Calculated properties

A (010) thin film of In6Mg5Sr (approximately 7 Å in thickness, {110}-oriented in the parent tetragonal frame, aluminum in place of the outermost indium) was studied in PBEsol, where its E_vac − EF equals 3.8 eV.
Within HISS, the neutral point defect Si_i in Ni4Zr3Si4 (Immm) (33 atoms per supercell) is found to have a density of states within about 0.4 eV of the Fermi energy of 0.270 states/eV per atom.
Lu2YFr3S6 (C2/m) was studied in r2SCAN, where its E_form equals -2.1 eV per atom.
ZnLiKTe2 (C2/m) was studied in SevenNet-0 (machine-learned potential), where its G_Hill equals 7.26 GPa, its Hill-averaged Young's modulus equals 19.41 GPa, its ν (Hill average) equals 0.337, its longitudinal wave speed cL in a polycrystal equals 2.724 km s⁻¹, its polycrystalline transverse sound velocity equals 1.350 km s⁻¹ and its Debye temperature derived from elastic moduli equals 144.3 K.
Pb4S3Se (Fmm2) was studied in PBEsol, where its a equals 8.444 angstrom, its b-axis length equals 11.87 angstrom and its cell parameter along the c axis equals 8.445 angstrom.
Within HSE06, SnGe4SiN8 (I-4) is found to have a theoretical widest gap in the density of states around EF of 3.260 eV and a theoretical gap between the highest occupied and lowest unoccupied levels of 3.260 eV.
Within HSE06, the (110) surface of Co5GeSi4 (P4/m) (9.1 Å film) is found to have a theoretical VBM–CBM gap of 0.0 eV.
Within MACE-MPA-0+D3(BJ) (machine-learned potential), the neutral point defect I_Br (site 1 of 2) in PtBr2I2 (P-1) (relative to the pure elements, supercell of 30 atoms) is found to have an E_form of 0.1 eV.
The (100) surface plane of Zr2CSi (Pmn21) (thickness t = 4.8 Å) was studied in PET-OMat-S (machine-learned potential), where its specific surface energy equals 1.8 J/m².
S substituting for N (site 1 of 2) in Y5TiN6 (C2/m) (1 in 18) was studied in r2SCAN (remark: doubtful), where its energy of substitution equals 0.6 eV.
The (100) surface plane of Cd2SSe (Pmmn) (thickness t = 9.7 Å) was studied in HISS (remark: doubtful: it includes the strain energy of another functional's geometry), where its specific surface energy equals 0.7 J/m².
Within HISS, the (001) surface plane of Pb3S2Se (Immm) (thickness t = 12.7 Å) (remark: doubtful: it includes the strain energy of another functional's geometry) is found to have a specific surface energy of 0.3 J/m².